DFT results

r²SCAN run on tetragonal Au3NbZr4 (P4/mmm) finished: principal component of the electric field gradient at the niobium site = 10.3 ×10²¹ V/m², EFG asymmetry parameter η at the Nb site = 0.00, Nb quadrupolar coupling constant C_Q (absolute value) = 79.3 MHz, highest-frequency Nb NQR line = 13.2 MHz
r²SCAN run on LaAuZn (P63/mmc) finished: formation enthalpy = -0.72 eV/atom
r²SCAN run on tetragonal NiCo9V2 (P4/mmm) finished: absorption cross section per particle volume (C_abs/V) for a small sphere immersed in water, 400 to 700 nm = 8.6 μm²/μm³, absorption cross section per particle volume (C_abs/V) for a small sphere immersed in water, 700 to 1350 nm = 2.7 μm²/μm³
r²SCAN run on trigonal Zn2Au2CuZr (P-3m1) finished: imaginary part of the interband dielectric function at 3 eV = 12, imaginary part of the interband dielectric function at 5 eV = 8.8
r²SCAN run on orthorhombic Cu10HfCa (Pmmm) finished: plasma frequency ω_p = 5.08 eV, Fermi velocity v_F (rms) = 5.20 ×10⁵ m/s, ρ_0 × λ = 11.0 ×10⁻¹⁶ Ω m², plasma frequency along the direction where it is lowest = 3.86 eV, ħω_p (max) = 6.68 eV, ρλ product along the best axis = 6.78 ×10⁻¹⁶ Ω m²
r²SCAN run on monoclinic CuSc2Si2 (C2/m) finished: volume dependence of the magnetic moment, ∂ln m/∂ln V = 1.84, incompressibility K = 114 GPa
r²SCAN+U+rVV10 shifted to the HSE06 gap run on V2O3F3 (Cm) finished: refractive index n_b at 589 nm = 1.96, 589 nm index of refraction with vibration direction nearly normal to (001) = 2.11, index of refraction at 5° to the a-axis for a wavelength of 589 nm = 2.19
r²SCAN+rVV10 run on monoclinic Se2O2F2 (C2) finished: principal component of the electric field gradient at the fluorine site = 19.4 ×10²¹ V/m², EFG asymmetry parameter η at the F site = 0.08
r²SCAN+U run on monoclinic BaV2O10As2 (Cc) finished: first-neighbor distance r(V–O) = 1.59 angstrom, first-neighbor distance r(As–O) = 1.67 angstrom, first-neighbor distance r(Ba–O) = 2.62 angstrom
r²SCAN+rVV10 run on monoclinic AuO2Cl (C2/c) finished: volume = 18.6 Å³ per atom
r²SCAN+rVV10 run on tetragonal C16H20Fe4MoN4O20 (I-42m) finished: first-neighbor distance r(N–H) = 1.02 angstrom, first-neighbor distance r(H–C) = 1.09 angstrom, first-neighbor distance r(C–O) = 1.26 angstrom, first-neighbor distance r(Mo–O) = 1.77 angstrom, first-neighbor distance r(Fe–O) = 1.97 angstrom
r²SCAN run on tetragonal ZnK2RbH5 (I4/mcm) finished: electron band mass = 0.71 m0
r²SCAN run on trigonal Mg2CaSrSi2 (P-3m1) finished: bulk resistivity times mean free path along the axis where the product is largest = 108 ×10⁻¹⁶ Ω m²
r²SCAN+rVV10 run on Cs5PtO2Se (P4/mmm) finished: computed minimum direct band gap = 0.28 eV, computed electronic band gap E_g with SOC included = 0.19 eV
r²SCAN+rVV10 run on Mn3PS8 (R-3m) finished: shear modulus μ = 27.7 GPa, Young's modulus = 68.0 GPa, lateral contraction ratio ν = 0.23, density ρ = 3.41 g/cm³, incompressibility K = 30.0 GPa, universal anisotropy index A^U = 9.2
r²SCAN run on orthorhombic Pd5La2Sb3 (Cmc21) finished: average Bader charge of La = 1.58 e, average Bader charge of Pd = -0.50 e, average Bader charge of Sb = -0.22 e
r²SCAN+rVV10 run on BiSeBr (Pnma) finished: electron effective mass along the b axis = 0.24 m0, electron effective mass along the c axis = 0.45 m0, a-axis electron effective mass = 0.59 m0
r²SCAN run on LiBaInF6 (P-31c) finished: Ba quadrupolar coupling constant C_Q (absolute value) = 39.0 MHz, highest-frequency Ba NQR line = 19.5 MHz, principal component of the electric field gradient at the indium site = 1.42 ×10²¹ V/m², EFG asymmetry parameter η at the In site = 0.00, In quadrupolar coupling constant C_Q (absolute value) = 26.6 MHz, highest-frequency In NQR line = 4.43 MHz
r²SCAN run on trigonal Pt9Ca3SiB2 (P-3m1) finished: Ca 3d contribution to N(E_F) in states per eV per Ca atom = 0.15, Pt 5d contribution to N(E_F) in states per eV per Pt atom = 0.18, Si 3p contribution to N(E_F) in states per eV per Si atom = 0.20, B 2p contribution to N(E_F) in states per eV per B atom = 0.30
r²SCAN+U run on Li2Ni2PdO6 (C2/m) finished: occupation n_3d per Ni atom = 8.1, normalized first moment of the occupied Ni 3d projected density of states about the VBM = -3.54 eV, occupation n_4d per Pd atom = 7.9, normalized first moment of the occupied Pd 4d projected density of states about the VBM = -4.03 eV, occupation n_2p per O atom = 5.0, normalized first moment of the occupied O 2p projected density of states about the VBM = -3.36 eV
r²SCAN run on Pd6InO8 (Fm-3m) finished: occupation n_4d per Pd atom = 8.5, occupied Pd 4d band center relative to the Fermi level = -2.09 eV, occupation n_5s per In atom = 0.6, occupied In 5s band center relative to the Fermi level = -4.60 eV, occupation n_5p per In atom = 0.7, occupied In 5p band center relative to the Fermi level = -4.31 eV
r²SCAN+rVV10 run on TaS2 (R-3m) finished: net spin moment = 0.00 μB per atom
r²SCAN run on Ag3Au3Zn10 (P-62m) finished: density of states at the Fermi energy = 0.18 per eV per atom
r²SCAN+rVV10 shifted to the HSE06 gap run on monoclinic C24H10N2Na2O18Zn4 (C2/m) finished: direct absorption onset at α = 1 μm⁻¹ = 4.44 eV, computed absorption onset relative to the band gap = 0.07 eV, direct absorption onset at α = 10 μm⁻¹ = 4.76 eV, direct absorption coefficient at 589 nm = 0.00 per μm, limiting efficiency of a 0.5-micrometre-thick solar cell based on the direct absorption spectrum = 0.0 %